Relaxed structures from a DFT study of a Si vacancy near the interface of Al2O3 on Si(001)

They can include metastable forms and reference structures, such as a clean host or a free molecule. Learned potentials proposed many of the starting structures, and made any amorphous part.

A periodic cell (Al108H8O186Si207, charge +1, net moment 1 μB), relaxed in HSE06:
509
Lattice="10.8885 10.8885 0 -10.8885 10.8885 0 0.0498 0.3116 31.9149" pbc="T T T"
O 1.429 4.233 0.099
O 4.028 7.104 0.137
O 1.473 15.143 0.124
O -6.856 7.092 0.157
Si 0.226 5.298 0.548
Si 5.108 5.937 0.535
Si -4.872 10.423 0.509
Si 6.013 10.442 0.516
Si -2.508 2.594 0.559
Si -5.778 5.921 0.553
Si -2.507 13.478 0.553
Si 0.243 16.181 0.554
Si -0.184 0.472 0.685
Si 2.554 3.191 0.726
Si -7.857 8.251 0.739
Si 3.032 8.261 0.731
Si -3.141 8.766 0.681
Si 7.748 8.792 0.679
Si -0.181 11.354 0.685
Si 2.581 14.077 0.746
Si 1.376 6.968 1.818
Si 6.804 6.993 1.848
Si -4.006 12.227 1.844
Si 1.384 17.851 1.839
Si -1.33 4.18 1.901
Si -4.083 6.976 1.871
Si -1.382 9.716 1.903
Si 9.506 9.736 1.913
Si 6.889 12.243 1.862
Si -1.326 15.062 1.893
Si 1.428 1.561 1.991
Si 4.11 4.354 1.985
Si -6.573 9.672 2.011
Si 4.311 9.686 2.006
Si 1.432 12.449 1.987
Si 4.147 15.228 2.027
Si -5.36 13.741 3.148
Si -2.673 5.601 3.209
Si 0.048 8.327 3.199
Si -8.044 11.045 3.243
Si 2.86 11.065 3.247
Si 5.584 13.744 3.225
Si -2.688 16.493 3.171
Si 0.028 19.212 3.192
Si 0.011 2.875 3.343
Si 2.718 5.679 3.315
Si 0.005 13.755 3.341
Si 2.719 16.544 3.331
Si -5.347 8.27 3.394
Si 5.55 8.287 3.381
Si -2.675 11.037 3.364
Si 8.218 11.057 3.382
Si -4.031 15.116 4.549
Si 1.377 4.281 4.644
Si -1.318 6.966 4.592
Si -9.438 9.658 4.563
Si 1.431 9.704 4.554
Si -6.712 12.415 4.591
Si 4.177 12.442 4.618
Si -1.333 17.852 4.574
Si -1.31 1.538 4.72
Si -3.93 4.217 4.658
Si -6.762 6.944 4.693
Si 4.11 6.983 4.678
Si -3.998 9.643 4.713
Si 6.889 9.661 4.718
Si -1.324 12.403 4.698
Si 1.388 15.139 4.657
Si 2.8 2.929 5.944
Si 5.494 5.576 5.946
Si 0.035 0.098 5.967
Si -5.369 5.554 5.984
Si 0.061 5.645 6.023
Si -8.133 8.316 6.001
Si -2.631 8.293 6.033
Si 2.779 8.395 5.976
Si 0.078 11.03 5.973
Si -5.388 11.053 5.998
Si 5.524 11.083 6.008
Si -2.699 13.793 5.988
Si 2.78 13.771 5.98
Si 0.019 16.503 5.98
Si -2.648 19.174 6.021
Si -2.522 2.925 6.171
Si -9.263 12.199 7.146
Si 4.138 4.256 7.334
Si -4.003 6.908 7.347
Si 6.841 6.927 7.341
Si 1.425 7.043 7.323
Si -6.754 9.665 7.328
Si -1.278 9.69 7.347
Si 1.418 12.399 7.339
Si -1.332 15.141 7.348
Si 4.143 15.114 7.341
Si 4.137 9.723 7.353
Si -4.041 12.422 7.358
Si 6.889 12.432 7.388
Si 1.397 17.842 7.353
Si -1.291 20.536 7.37
Si -1.041 4.273 7.599
Si 2.716 5.596 8.647
Si -5.385 8.293 8.707
Si 5.459 8.294 8.684
Si 0.054 8.35 8.72
Si -2.656 11.05 8.694
Si 2.758 11.045 8.719
Si 8.226 11.018 8.71
Si -5.422 13.78 8.695
Si 0.032 13.757 8.691
Si 5.487 13.777 8.718
Si -2.691 16.478 8.718
Si 2.781 16.474 8.692
Si 0.05 19.191 8.723
Si -2.628 5.589 8.764
Si -8.119 10.993 8.765
Si 1.116 4.22 9.728
Si 6.848 9.643 10.049
Si -4.039 9.698 10.038
Si -6.796 12.432 10.035
Si 4.123 12.406 10.047
Si 1.402 15.118 10.036
Si -4.032 4.232 10.078
Si -6.753 6.936 10.072
Si 4.093 6.925 10.056
Si -1.35 7.048 10.076
Si -9.518 9.648 10.112
Si 1.392 9.696 10.097
Si -1.322 12.406 10.088
Si -4.057 15.121 10.066
Si -1.335 17.858 10.062
Si 9.525 12.328 10.152
Si 2.546 2.863 11.217
Si -0.01 5.599 11.308
Si -5.352 5.613 11.449
Si 5.488 5.598 11.426
Si -8.129 8.281 11.431
Si 2.743 8.291 11.411
Si 8.188 8.298 11.446
Si -5.399 11.084 11.364
Si 5.513 11.056 11.367
Si 2.742 13.739 11.395
Si -2.726 13.75 11.436
Si 0.039 16.494 11.373
Si -2.709 8.366 11.462
Si 0.022 11.041 11.48
Si 10.893 10.991 11.501
Si 8.161 13.737 11.452
Si 4.034 4.164 12.584
Si -1.368 4.293 12.693
Si 1.357 6.908 12.737
Si -6.72 9.69 12.668
Si 4.17 9.675 12.667
Si 4.159 15.067 12.696
Si -1.362 15.177 12.702
Si 1.365 1.526 12.779
Si -4.086 12.384 12.824
Si 1.398 12.412 12.815
Si 6.812 12.359 12.843
Si -4.021 17.831 12.848
Si 1.371 17.812 12.788
Si -3.998 6.975 12.857
Si 9.492 9.647 12.868
Si -1.382 9.709 12.859
Si -0.074 2.941 14.046
Si 2.786 5.507 13.981
Si -8.053 11.004 14.036
Si 2.817 16.401 14.013
Si -0.032 8.262 14.137
Si -5.379 8.427 14.105
Si 5.508 8.412 14.1
Si 2.849 10.984 14.055
Si -5.522 13.759 14.098
Si -0.061 13.833 14.057
Si -2.625 5.573 14.221
Si 5.436 13.75 14.173
Si -2.637 16.446 14.218
Si -0.027 19.142 14.177
Si 8.133 11.024 14.278
Si -2.764 11.057 14.276
Si 4.127 6.949 15.238
Si -6.747 6.967 15.26
Si -9.463 9.673 15.343
Si 1.428 9.654 15.339
Si 1.419 4.181 15.35
Si 1.432 15.073 15.361
Si -1.41 1.651 15.51
Si -6.811 12.366 15.535
Si -1.408 12.553 15.516
Si -4.111 15.07 15.48
Si 6.825 15.084 15.526
Si 4.087 12.356 15.552
Si -1.299 6.939 15.671
Si -4.134 9.69 15.707
Si 6.75 9.674 15.712
Si -1.313 17.807 15.685
Si 0.445 0.597 16.394
Si 0.443 11.475 16.388
Si 2.136 2.278 16.555
Si -5.198 5.906 16.64
Si 5.669 5.887 16.626
Si 2.659 8.12 16.601
Si 2.138 13.159 16.556
Si 2.661 19.025 16.607
Si 0.504 5.796 16.754
Si 0.508 16.687 16.759
Si -2.919 8.109 17.015
Si -2.971 13.618 17.018
Si 7.942 13.613 17.04
Si -2.936 18.976 17.024
O 1.553 7.01 17.135
Si -5.309 11.324 17.08
Si 5.587 11.319 17.088
O 1.546 17.916 17.128
O -4.041 6.918 17.267
O -4.063 17.784 17.26
O -3.935 12.267 17.491
O 6.958 12.267 17.498
H 4.895 5.327 17.75
H 0.129 0.296 17.818
O -7.313 8.711 17.791
O 3.58 8.695 17.78
H 0.136 11.173 17.814
H 4.918 16.239 17.767
O 2.171 2.351 18.215
O 0.429 5.037 18.202
O 2.171 13.234 18.215
O 0.442 15.93 18.208
O 8.496 8.739 18.39
O -2.37 8.759 18.377
O -2.651 14.259 18.437
O -2.617 3.343 18.466
O -5.707 11.269 18.71
O 5.191 11.261 18.719
Al 1.057 3.623 19.247
Al 1.066 14.509 19.249
O -9.41 10.032 19.281
O 1.489 10.03 19.28
Al -9.283 11.739 19.285
Al 1.61 11.738 19.288
Al -7.163 8.262 19.45
Al 3.724 8.264 19.444
Al -3.868 11.776 19.397
Al 7.022 11.772 19.405
O 2.495 4.663 19.598
O -5.465 7.604 19.611
O 5.424 7.61 19.604
O -2.111 11.498 19.594
O 8.778 11.488 19.598
O 2.503 15.548 19.602
O 0.338 2.047 19.677
O 0.34 12.935 19.677
Al 1.156 6.041 19.753
O -5.482 15.589 19.823
O 5.413 15.584 19.827
Al 1.159 16.927 19.759
O -2.973 5.609 19.859
Al -2.246 9.633 19.921
Al 8.637 9.625 19.929
O -2.977 16.503 19.857
O 2.24 7.471 19.988
Al -4.638 17.041 20.043
O 2.24 18.359 19.991
Al -3.262 3.771 20.144
Al -4.633 6.148 20.051
O -0.201 7.198 20.093
Al -3.27 14.665 20.13
O -0.201 18.083 20.096
O -3.987 10.161 20.289
O 6.9 10.161 20.308
O -4.317 13.183 20.301
O 6.576 13.178 20.311
Al 0.852 8.777 20.35
Al -6.448 11.101 20.402
Al 4.444 11.096 20.408
Al 0.85 19.664 20.351
O -7.992 11.943 20.494
O 2.901 11.943 20.496
Al -1.062 1.593 20.624
Al 3.899 4.422 20.58
O 0.276 4.669 20.573
Al -1.062 12.486 20.623
Al 3.906 15.309 20.584
O 0.284 15.552 20.577
Al -1.772 6.628 20.701
O -6.605 9.406 20.679
O 4.28 9.401 20.683
Al -1.775 17.519 20.699
O -0.724 9.622 20.8
O -0.727 20.504 20.804
Al -4.868 8.72 20.958
Al 6.017 8.712 20.968
O -2.814 8.106 21.075
O -1.832 14.015 21.138
O -2.815 18.993 21.083
O -1.825 3.123 21.152
O -6.753 13.916 21.63
O 4.14 13.917 21.635
O -4.772 6.603 21.795
O 6.108 6.613 21.788
O -5.658 11.616 21.911
O 5.226 11.615 21.919
O -0.274 0.919 22.034
O 3.41 5.488 22.011
O -0.276 11.811 22.035
O -3.96 14.942 22.048
O 3.414 16.377 22.014
Al -0.451 4.434 22.142
O 1.373 9.195 22.108
Al -8.071 12.784 22.054
Al 2.827 12.78 22.059
Al -5.035 13.384 22.057
Al 5.856 13.381 22.064
O 6.933 14.937 22.053
Al -0.45 15.332 22.143
O 1.374 20.082 22.109
O -1.803 5.687 22.227
O -1.803 16.577 22.225
O 1.539 3.106 22.385
O 1.546 13.99 22.391
Al -0.246 10.028 22.512
Al -0.245 20.914 22.513
O -4.669 9.137 22.724
O 6.213 9.134 22.732
Al 4.657 6.461 22.754
Al 4.663 17.348 22.757
Al -2.684 8.441 22.88
Al 8.207 8.439 22.886
Al -4.22 10.929 22.904
Al 6.665 10.925 22.908
O -3.523 12.556 22.896
O 7.365 12.552 22.905
Al -2.56 3.113 22.962
Al 2.176 4.636 22.982
Al -2.561 14.007 22.95
Al 2.181 15.523 22.983
Al -3.659 5.57 23.097
O 0.722 5.596 23.052
Al -3.663 16.459 23.096
O 0.726 16.487 23.052
O -0.895 8.297 23.176
O -0.892 19.186 23.182
O -6.899 7.961 23.254
O 3.984 7.96 23.257
O -2.54 10.212 23.252
O 8.346 10.209 23.253
O -8.715 11.76 23.317
O 2.176 11.755 23.317
O -0.814 3.158 23.427
Al -8.458 8.759 23.403
Al 2.426 8.76 23.404
O -0.814 14.051 23.416
Al 0.433 1.796 23.498
Al 0.437 12.692 23.492
Al 0.018 6.986 23.941
Al 0.024 17.876 23.944
O -3.23 7.147 23.954
O -5.591 13.618 23.967
O 5.298 13.616 23.973
O -5.396 16.453 23.984
O 5.495 16.452 23.99
O -3.232 18.033 23.956
O -0.137 10.813 24.237
O -0.14 21.705 24.238
O -2.918 4.347 24.302
Al -5.904 9.172 24.272
Al 4.982 9.169 24.276
O -2.919 15.236 24.298
O 2.992 4.148 24.449
O -5.156 10.822 24.488
O 5.728 10.82 24.493
O 2.995 15.036 24.451
O 1.469 7.83 24.569
O 1.475 18.72 24.571
O -7.685 9.744 24.718
O 3.197 9.739 24.725
Al -6.128 15.089 24.706
Al 4.763 15.089 24.711
Al -1.748 10.47 24.833
Al 9.137 10.472 24.834
Al -8.737 11.321 25.073
Al 2.144 11.321 25.073
Al -5.799 12.307 25.085
Al 5.085 12.306 25.089
O 1.056 2.047 25.283
O 1.053 12.94 25.277
O -0.612 6.144 25.357
O -0.61 17.032 25.355
Al -2.003 5.061 25.588
Al -3.481 7.678 25.643
Al 7.407 7.678 25.645
O -5.17 8.292 25.644
O 5.718 8.291 25.647
Al -2.003 15.949 25.585
O -2.319 9.035 25.697
O 8.567 9.036 25.697
O -7.432 12.448 25.668
O 3.451 12.447 25.671
Al 2.345 3.128 25.844
Al 2.343 14.018 25.844
Al 2.015 8.44 26.187
O -2.338 11.472 26.189
O 8.547 11.474 26.19
Al 2.016 19.325 26.191
O -3.147 6.101 26.441
O -9.435 10.22 26.439
O 1.447 10.222 26.438
O -3.143 16.989 26.442
O -6.364 15.232 26.483
O 4.524 15.23 26.488
O 1.867 4.874 26.63
O -5.005 12.89 26.567
O 5.879 12.888 26.572
O 1.869 15.764 26.624
O -1.009 4.223 26.812
O 3.483 7.435 26.755
O -1.009 15.111 26.809
O 3.484 18.321 26.755
Al 0.287 5.749 26.921
Al 0.29 16.633 26.919
Al 3.432 5.703 27.061
Al 3.432 16.59 27.065
O 0.813 7.521 27.178
Al -3.524 12.249 27.188
Al 7.361 12.249 27.189
O 0.813 18.406 27.18
Al -5.679 8.114 27.421
Al 5.209 8.116 27.424
Al -2.647 9.755 27.353
Al 8.242 9.756 27.353
O -3.629 8.289 27.668
O 7.263 8.288 27.669
Al -10.459 10.862 27.746
Al 0.426 10.864 27.746
O -8.099 13.752 27.707
Al -6.131 13.755 27.688
O 2.785 13.753 27.712
Al 4.755 13.755 27.693
O -0.938 9.729 27.949
O -0.936 20.617 27.944
Al -1.208 2.982 27.995
Al -1.206 13.873 27.996
Al -3.256 6.591 28.165
O -3.818 10.882 28.23
O 7.071 10.882 28.233
O -2.913 13.532 28.177
O 7.973 13.532 28.179
Al -3.253 17.479 28.166
O -0.254 1.527 28.329
O -5.216 6.543 28.266
O 5.675 6.542 28.261
O -0.253 12.418 28.328
O -6.181 9.421 28.393
O 4.712 9.419 28.402
O -1.443 6.901 28.542
Al -0.233 8.141 28.476
O -1.441 17.79 28.549
Al -0.232 19.03 28.476
O 0.514 5.24 28.686
O 0.515 16.122 28.683
Al 1.921 4.207 28.76
O 3.346 5.271 28.833
O -6.428 12.243 28.8
O 4.457 12.243 28.802
Al 1.922 15.092 28.77
O 3.345 16.16 28.837
O -9.074 10.958 28.943
O 1.812 10.957 28.94
Al -8.157 12.441 28.949
Al 2.729 12.439 28.952
O -5.258 14.668 28.964
O 5.629 14.668 28.969
Al -5.413 10.747 29.135
Al 5.477 10.75 29.141
O -2.91 5.228 29.291
O -2.906 16.116 29.293
Al 5.023 5.401 29.416
Al 5.022 16.289 29.424
Al -3.574 14.527 29.535
Al 7.314 14.527 29.538
Al -1.062 5.418 29.623
Al -1.057 16.306 29.626
O -0.979 3.514 29.682
O -0.978 14.401 29.685
O 1.668 2.731 29.846
O 0.571 8.611 29.875
O 1.669 13.617 29.857
O 0.57 19.506 29.874
Al 0.001 2.097 30.159
Al -0.001 12.981 30.161
Al -9.474 9.961 30.383
Al 1.412 9.959 30.379
O -5.165 10.896 30.858
O 5.731 10.917 30.862
O -10.465 11.356 31.046
O 0.418 11.35 31.041
O -5.366 16.467 31.039
O 5.518 16.46 31.05
O -0.597 6.003 31.186
H -2.667 8.688 31.22
H 8.242 8.735 31.219
O -3.341 14.062 31.167
O 7.55 14.069 31.171
O -0.569 16.886 31.184
O -8.285 9.61 31.533
O 2.606 9.623 31.527
H -7.5 13.747 31.555
H 3.412 13.762 31.562
O -1.087 2.013 31.903
O -1.088 12.893 31.902
